Eu2O5V2 [Ima2] by PBE+U -> lattice parameter a 15.72 angstrom, b 5.824 angstrom, cell parameter along the c axis 5.576 angstrom
GaInO4Zn [R3m], -3.6% uniaxial strain along [0001] by GGA-PBEsol -> lattice parameter a 3.360 angstrom, cell parameter along the c axis 24.87 angstrom, theoretical density 6.431 g/cc, avg. NN distance rNN 1.967 angstrom, min. Zn–1NN distance 1.948 angstrom, longest Zn bond length in the first coordination shell 1.996 angstrom [measured: GaInO4Zn (amorphous): density 5.9 g/cm³ (film, X-ray reflectivity)]